First-principles data

We ran r2SCAN ΔSCF on a Cl-for-O substitution (Cl_O) in monoclinic zirconia in P21/c, #14 (charge -1, on the O site with 3 Zr at 2.05 to 2.16 Å, atom: Zr with 6 O at 2.14 to 2.25 Å and 1 Cl at 2.44 Å, 2.4 Å from the defect) (remark: such values missed their lab check, which had only other elements) and found that its Zr 3d initial-state CLS vs. defect-free bulk is -0.96 eV.